Within rev-vdW-DF2//r2SCAN+rVV10, (1-ethyl-1,4-cyclohexadiene)(ethylbenzene)ruthenium adsorbed on a full inhibitor layer of aniline (bound by aniline → C6H6N* + ½ H2; 5.4 per nm²), less one molecule per cell, on bare Cu(111) (1.48 nm² cell) (remark: not checked against measurements) is found to have a molecular adsorption energy (negative if bound) of -0.61 eV.

Within rev-vdW-DF2//r2SCAN+rVV10, MoO2Cl2 adsorbed on a full inhibitor layer of 1,3-diisopropylimidazol-2-ylidene (bound by IiPr → C9H15N2* + ½ H2; 2.0 per nm²) on clean molybdenum (110) surface (1.54 nm² of surface per supercell) (remark: not checked against measurements; the adsorbed precursor is ionized, so this holds only at about one per cell; the reference layer relaxed to a lower form) is found to have a molecular adsorption energy (negative if bound) of -1.20 eV.

Bis(ethylcyclopentadienyl)ruthenium adsorbed on a full inhibitor layer of octylphosphonic acid (bound by OctPO3H2 + OH* → PC8H18O3* + H2O; 4.1 per nm²), less one molecule per cell, on amorphous SiO₂ surface bearing 4.1 OH groups per nm² (1.45 nm² of surface per supercell) was studied in optB88-vdW//r2SCAN+rVV10 (remark: not checked against measurements; one patch of a glass that a learned potential made; the reference layer relaxed to a lower form; the slab has a lower form), where its molecular adsorption energy (negative if bound) equals -1.01 eV.

Bis(ethylcyclopentadienyl)ruthenium adsorbed on a full inhibitor layer of butanoic acid (bound by nPrCOOH → C4H7O2* + ½ H2; 5.6 per nm²) on bare TiN(100) (1.78 nm² cell) was studied in optB88-vdW//r2SCAN+rVV10 (remark: not checked against measurements), where its molecular adsorption energy (negative if bound) equals -0.80 eV.

Within rev-vdW-DF2//r2SCAN+rVV10, tetrakis(dimethylamido)hafnium adsorbed on a full inhibitor layer of pentanenitrile (bound by BuCN → C5H8N* + ½ H2; 2.7 per nm²), less one molecule per cell, on clean tungsten (110) surface (1.48 nm² of surface per supercell) (remark: not checked against measurements; its electronic state is in doubt) is found to have a molecular adsorption energy (negative if bound) of -0.89 eV.

Bis(ethylcyclopentadienyl)ruthenium adsorbed on a full inhibitor layer of benzenethiol (bound by PhSH → C6H5S* + ½ H2; 1.9 per nm²) on bare Ru(0001) (1.57 nm² cell) was studied in rev-vdW-DF2//r2SCAN+rVV10 (remark: not checked against measurements), where its molecular adsorption energy (negative if bound) equals -0.69 eV.

HfCl4 adsorbed on a full inhibitor layer of octylphosphonic acid (bound by OctPO3H2 + OH* → PC8H17O3* + H* + H2O; 5.0 per nm²), less one molecule per cell, on amorphous HfO₂ surface bearing 6.7 OH groups per nm² (1.19 nm² of surface per supercell) was studied in r2SCAN+rVV10 (remark: not checked against measurements; includes a rearrangement of the surface; one patch of a glass that a learned potential made; the reference layer relaxed to a lower form), where its molecular adsorption energy (negative if bound) equals -1.62 eV.

Within ωB97M-V//r2SCAN+rVV10, MoO2Cl2 adsorbed on Si(100)-(2×1), with one NH2 and one H on each dimer, and every NH2 on the same side of the row (1.18 nm² cell) (remark: not checked against measurements) is found to have a molecular adsorption energy (negative if bound) of -1.29 eV.